Computed values

Calculations on Ag3Ta2 (I4/mmm, no. 139) with OFR2 yield a volume of 16.9 Å³ per atom.
Calculations on Ag3Cu2NiBi2 (R3m) with SevenNet-l3i5 (machine-learned potential) yield a volume of 18.6 Å³ per atom.